Computed values

MgMo₂O₁₀P₂ [P1] by r2SCAN+U → number of electrons in occupied 4d states per Mo atom 3.8, occupied Mo 4d band centre relative to the VBM -3.61 eV, number of electrons in occupied 3p states per P atom 1.0, occupied P 3p band centre relative to the VBM -6.58 eV, number of electrons in occupied 2p states per O atom 5.0, occupied O 2p band centre relative to the VBM -4.17 eV